Simulation summary

Within HISS, a (010) slab of Ag-Cu-Au-Sn compound AgCu2AuSn2 (Cmcm, #63) (6.3 Å film) is found to have a calculated band gap of 0.00 eV.